Calculated properties

At the r2SCAN level, Sc$_4$Ni$_3$Si (space group Pmm2) shows a plasma energy ħω_p of 3.28 eV, a root-mean-square Fermi velocity of 2.75 ×10⁵ m/s, a product of electrical resistivity ρ and carrier mean free path λ of 14.0 ×10⁻¹⁶ Ω m², an ω$_p$,min of 1.59 eV, a maximum plasma frequency of 4.22 eV and a figure of merit ρλ along the optimal transport axis of 8.61 ×10⁻¹⁶ Ω m².
At the r2SCAN level, LaAg$_3$In$_2$ (space group C2/m) shows an interband ε$_2$ at 3 eV of 10 and an interband ε$_2$ at 5 eV of 5.2.
At the r2SCAN+rVV10 level, Sr$_3$Si$_2$P$_4$ (space group C2/c) shows a ΔE(VB1–VB2) of 0.15 eV.
At the r2SCAN+rVV10 level, CaAgCl$_3$ (space group C2/m) shows a heat of formation of -1.92 eV/atom.
At the r2SCAN level, Sc$_5$Sn (space group Cmmm) shows a per-atom electron population of the occupied Sc(3d) states of 1.9, an occupied Sc 3d band center relative to the Fermi level of -1.06 eV, a per-atom electron population of the occupied Sn(5s) states of 1.4, an occupied Sn 5s band center relative to the Fermi level of -7.89 eV, a per-atom electron population of the occupied Sn(5p) states of 3.5 and an occupied Sn 5p band center relative to the Fermi level of -2.59 eV.
According to r2SCAN, Ca$_3$Au$_4$Al$_4$ (space group Immm) has an interband ε$_2$ at 3 eV of 11 and an interband ε$_2$ at 5 eV of 5.5.
According to r2SCAN, praseodymium monosilicide (space group Pnma) has a Pr 5d projected DOS at the Fermi level (states/eV per Pr atom) of 0.99 and a Si 3p projected DOS at the Fermi level (states/eV per Si atom) of 0.20.
At the r2SCAN with spin–orbit coupling level, Ca2W3O8 (space group Cm) shows a valence-band spin-splitting energy of 16 meV and a conduction band spin-splitting energy of 43 meV.
At the HSE06 level, ordered RbMg0.5Cd0.5Cl3 (space group R-3m, No. 166) shows a calculated E$_g$ (direct) of 5.10 eV and a calculated band gap including spin-orbit coupling of 5.09 eV.
At the r2SCAN level, La$_2$YO$_3$ (space group P$\bar{3}$m1) shows a CIE L* of 88, an a* value of -9, a CIELAB yellow-blue coordinate b* of 24 and a CIELAB chroma C* of 26.
According to r2SCAN+rVV10 shifted to the HSE06 gap, K$_3$TlNp$_2$S$_6$ (space group C2/m) has a calculated absorption onset relative to the band gap of 0.22 eV, a direct absorption onset at α = 10 μm⁻¹ of 3.01 eV, an α at 589 nm (direct transitions only) of 5.4 per μm and an ideal solar cell efficiency for a 0.5 μm thick absorber with direct absorption only of 25.3 %.
At the r2SCAN level, Ti$_3$VPd$_{12}$ (space group P4/mmm) shows a main component V$_{zz}$ of the EFG tensor at V of 1.13 ×10²¹ V/m², an EFG asymmetry parameter η at the V site of 0.00, a V quadrupolar coupling constant C$_Q$ (absolute value) of 1.42 MHz and a highest NQR transition frequency for V of 0.303 MHz.
According to HSE06, YSb3O9 (space group P21/m) has a calculated E$_g$ (direct) of 3.40 eV, a calculated band gap including spin-orbit coupling of 3.38 eV and a calculated E$_g$^dir (with SOC) of 3.41 eV.
According to r2SCAN, Ba3Sr8Ca3 (space group C2/m) has a N(E$_F$) of 0.87 per eV per atom.
According to r2SCAN, CaCuZn (space group C2/m) has a Cu quadrupolar coupling constant C$_Q$ (absolute value) of 10.6 MHz, a highest NQR transition frequency for Cu of 5.52 MHz, a main component V$_{zz}$ of the EFG tensor at Zn of -1.33 ×10²¹ V/m², an EFG asymmetry parameter η at the Zn site of 0.66, a Zn quadrupolar coupling constant C$_Q$ (absolute value) of 3.93 MHz and a highest NQR transition frequency for Zn of 1.10 MHz.
At the r2SCAN level, Ti$_3$VIn$_2$ (space group Cmmm) shows a largest on-site spin moment (sphere-integrated) of 1.92 μB.